Calculated properties

crystal & method & remark & result \\
\hline
SiBrI3 adsorbed on the Si-terminated (10-11) surface of hexagonal MoSi2 & rev-vdW-DF2 & - & r(Br–Si) within the adsorbate 2.22 Å; longest intra-adsorbate Si-I bond length 2.47 Å \\
SiBr2I/C49-TiSi2(021) (Si-terminated, a < c < b) & rev-vdW-DF2 & the surface itself rearranges; a bond is so stretched that an adsorbate may be little more than its pieces; some starts fell apart, so it may be short-lived & r(Br–Si) within the adsorbate 2.27 Å; r(Si–I) within the adsorbate 2.80 Å \\